MACE-MPA-0 (machine-learned potential) gives Li2CuCl3 (I4/mmm) (remark: without LO-TO splitting) a highest Γ-point phonon frequency of 236 1/cm. r²SCAN gives epsilon-indium sulfide (+3.6% shear strain between [11-20] and [1-100]) an electron band mass of 0.10 m₀.